Calculations on ZrNiP [I41md] with r²SCAN+rVV10 yield a calculated bandgap energy of 0.00 eV.